DFT results

Within rev-vdW-DF2, CH3Br adsorbed on C49 TiSi2(021) with Si termination (a < c < b setting) is found to have a shortest Br-Ti distance (adsorbate Br, surface Ti) of 2.80 angstrom, a r(C–H) within the adsorbate of 1.09 angstrom and a r(C–Br) within the adsorbate of 2.02 angstrom.

SiBr4 on clean TiN(100) (molecular adsorption, coverage 0.86 nm⁻²) was studied in rev-vdW-DF2 (remark: partly dissociated, with a bond stretched by over 18%; at best metastable, as a reacted form is lower in r2SCAN+rVV10), where its shortest adsorbate–surface Br–Ti distance equals 2.62 angstrom.